Crystal  Symmetry  Case  Theory  Remark  Result
Al4HfPd5  P4/mmm  -  r2SCAN+SOC  -  density of states within about 0.2 eV of the Fermi level 0.483 states/eV per atom
Zr8Cr  I4/mmm  -  DFT-HSE06  -  density of states within about 0.2 eV of the Fermi level 1.066 states/eV per atom
BiGeNaTe3  P3m1  -  PET-OMat-S (machine-learned potential)  without LO-TO splitting  highest zone-center phonon 156 cm-1
MoO6Sr3  C2/m  ε_[010] = -1.5%, uniaxial  evGW0@r2SCAN  -  computed band gap 4.22 eV